Ta₂WRu₉ in P4/mmm by DFT-PBE (remark: doubtful: it includes the strain energy of another functional's geometry) => formation energy -0.12 eV atom⁻¹
ordered Sn₀.₂₅Ge₀.₇₅ in P6₃mc by PET-MAD-S 1.6 (machine-learned potential) => formation energy 0.06 eV atom⁻¹
SbAuS3 in C2/c by DFT-PBE => formation energy -0.02 eV atom⁻¹
AgGaOSe in R3m by MACE-MPA-0 (machine-learned potential) => formation energy -0.55 eV atom⁻¹
Sc₄Te in P-42₁c by DFT-PBE (remark: doubtful: it includes the strain energy of another functional's geometry) => formation energy -0.37 eV atom⁻¹
Ta₂VC₃ in P-3m1 by DFT (LDA) (remark: doubtful: it includes the strain energy of another functional's geometry) => formation energy -0.58 eV atom⁻¹
Li₄AgCuAs₂ in R3m by DFT-PBE => formation energy -0.48 eV atom⁻¹
InAl₂BN₄ in Amm2 by MACE-MPA-0+D3(BJ) (machine-learned potential) => formation energy -0.17 eV atom⁻¹
NiMn in P-6m2 by DFT-PBE (remark: doubtful) => formation energy 0.07 eV atom⁻¹
Ti9V4Si in P63/mmc by DFT-PBE => formation energy -0.09 eV atom⁻¹
NaLuCo₆O₈ in R-3 by PBE+U => formation energy -1.61 eV atom⁻¹
ordered Ta₀.₇₅Nb₀.₂₅C in Pmmm by DFT-PBEsol (remark: doubtful: it includes the strain energy of another functional's geometry) => formation energy -0.66 eV atom⁻¹
ordered GaSe₀.₇₅S₀.₂₅ in P3m1 by PBE+D2 (remark: doubtful: it includes the strain energy of another functional's geometry) => formation energy -0.60 eV atom⁻¹
ordered Na₀.₅K₀.₅Cl in P4/mmm by WC => formation energy -2.13 eV atom⁻¹
Sr2SnRuO6 in I4/m by DFT-PBEsol => formation energy -2.07 eV atom⁻¹
zinc(II) oxide (ZnO) in F-43m by DFT-r2SCAN (remark: doubtful: it includes the strain energy of another functional's geometry) => formation energy -1.64 eV atom⁻¹; vs expt.: ZnO (wurtzite, P63mc): formation enthalpy -350.5 kJ/mol (298.15 K)